Compound, Space group, System, Functional, Remark, Result
SrNiGe3, I4mm, -, PET-OMat-S (machine-learned potential), without LO-TO splitting, highest-frequency Γ mode without LO–TO splitting 224 cm-1
Sr2NiSi3, P-62m, -, r2SCAN, -, crystal density 4.004 g cm⁻³; average nearest-neighbor distance 2.660 angstrom; lattice parameter along the a axis 10.93 angstrom; cell length c 3.826 angstrom; mean interatomic distance between strontium and its 9 nearest neighbouring atoms 3.343 angstrom
ScAgZn2(110) slab, F-43m, slab thickness = 11.3 Å, r2SCAN, doubtful, electronic DOS in a window of about ±0.2 eV centered on the Fermi energy 0.504 states/eV per atom
SrMg3Ag2, P6/mmm, "neutral N interstitial, 36-atom cell", r2SCAN+SOC, -, electronic DOS in a window of about ±0.4 eV centered on the Fermi energy 0.451 states/eV per atom
LaYInGa(110) slab, P4mm, slab thickness = 5.2 Å, r2SCAN+SOC, -, workfunction 3.05 eV
FePd3Ni2, P2/m, -, r2SCAN, -, electronic DOS in a window of about ±0.4 eV centered on the Fermi energy 0.785 states/eV per atom; spin polarization near the Fermi level -66.90 %; Hill-averaged shear modulus GH 77.96 GPa; Young's modulus (Voigt–Reuss–Hill average) 205.7 GPa; largest atomic spin magnetic moment 3.477 μB; VRH Poisson's ratio 0.319
1T-PtSe2, P-3m1, "Sb substituting for Pt, 1 in 9", r2SCAN+D3(BJ), -, lattice parameter along the a axis 3.729 angstrom; cell length c 5.421 angstrom; average distance from the dopant site to its 6 nearest neighbors 2.680 angstrom; per-atom volume change ΔV/V0 3.527 %
YMnGe(001) slab, P4/nmm, slab thickness = 14.3 Å, PBEsol, -, electronic DOS in a window of about ±0.2 eV centered on the Fermi energy 0.564 states/eV per atom; spin polarization near the Fermi level -51.77 %; largest atomic spin magnetic moment 2.092 μB
Fe2Mo(10-10) slab, P63/mmc, slab thickness = 4.0 Å, PBEsol, -, electronic DOS in a window of about ±0.2 eV centered on the Fermi energy 1.365 states/eV per atom; spin polarization near the Fermi level -12.97 %; largest atomic spin magnetic moment 2.489 μB
ordered Hf0.6Zr0.2Ti0.2Se2, Cm, "two-dimensional structure, layer number N = 1", LDA, -, EA 5.46 eV
La8Ag2Al(110) slab, C2/m, slab thickness = 14.8 Å, PBEsol, -, surface energy σ 0.96 J/m2
CdHg2SeTe2, Cmc21, "(010) surface, 7.8 Å film", HSE12s, -, ionization energy 5.65 eV